DFT results

CuIn₂AsTe₂ in I4̄m2, tetragonal | LDA+SOC | single-crystal elastic constant C44: 31.97 GPa | Poisson's ratio (Voigt–Reuss–Hill average): 0.318 | longitudinal sound velocity vl (polycrystalline): 3.803 km/s | aggregate shear-wave velocity VS: 1.964 km/s | ΘD (elastic): 214.9 K